Computed values

[DFT-r2SCAN] Ca2PdAg3 intermetallic (Cm, no. 8): DOS at EF = 0.34 per eV per atom
[r2SCAN+rVV10] lithium thallium silver telluride LiTl2AgTe2 (Ibam, no. 72): NN Li–Te separation = 2.81 Å, NN Ag–Te separation = 2.90 Å, NN Tl–Te separation = 3.43 Å
[DFT-r2SCAN] Ti8NiAg3 (P4/mmm): titanium 3d density of states at the Fermi energy per eV per titanium atom = 0.56, nickel 3d density of states at the Fermi energy per eV per nickel atom = 0.47, silver 4d density of states at the Fermi energy per eV per silver atom = 0.040
[r2SCAN+rVV10] cesium lithium neptunium telluride Cs2Li2NpTe4 (C2/m, no. 12), Np-237 Moessbauer spectrometry: Np isomer shift δ (vs. NpAl2) = 5 mm/s
[DFT-r2SCAN] Zn6GaAl5 intermetallic (Cmmm, no. 65): interband part of Im ε(ω) at a photon energy of 3 eV = 9.2, interband part of Im ε(ω) at a photon energy of 5 eV = 1.3
[r2SCAN+rVV10] CaAgScCl6 (P-31c): NN Sc–Cl separation = 2.49 Å, NN Ca–Cl separation = 2.71 Å, NN Ag–Cl separation = 2.75 Å
[r2SCAN shifted to the HSE06 gap with spin–orbit coupling] CsTlPbF4 (I4mm): direct-transition absorption onset at α = 1 × 10⁴ cm⁻¹ = 3.65 eV, theoretical optical absorption onset relative to Eg = 0.00 eV, direct-transition absorption onset at α = 10 × 10⁴ cm⁻¹ = 4.45 eV, direct absorption coefficient at 589 nm = 0.00 per μm, maximum theoretical PV efficiency for a 0.5-micrometer-thick absorber (direct absorption only) = 0.7 %
[DFT-HSE06] cesium sodium protactinium oxide CsNa3Pa4O12 (Im-3, no. 204): theoretical energy gap = 4.99 eV